DFT results

r²SCAN+rVV10 run on Ni2H (space group P-3m1), neutral nickel vacancy, 27 atoms per supercell (remark: doubtful) finished: total magnetic moment per cell = 6.872 μ_B